{"compound": "ScBiO3(1 0 0)", "space_group": "Pnma, No. 62", "system": "thickness t = 11.7 Å", "method": "r2SCAN+D3(BJ)", "EA [eV]": 3.04}